When gaseous In(SiMe3)Cl2⁻ (doublet, anion of: dichloro(trimethylsilyl)indium) is calculated with ωB97X-D3(BJ), the zero-point energy is 3.076 eV.